DFT results

HSE06@PBE predicts that a sheet of As2S3 [P-1] (2 layers) has an ionization energy of 6.12 eV. r²SCAN gives the (110) surface plane of YIrC2 [Amm2, no. 38] (8.5 Å slab) an ionization energy of 3.65 eV. GGA-PBEsol gives the (11-20) surface plane of GaBAsSb [R3m, no. 160] (3.8 Å slab) a mean distance to the nearest neighbour of 2.157 Å, a distance between the film's outermost nuclei of 2.602 Å and a shortest distance between two atoms of 2.012 Å. LDA gives the neutral point defect V(Ag) in Ag (27-atom simulation cell) (remark: doubtful) a density of states within about 0.4 eV of the Fermi level of 0.334 states/eV per atom.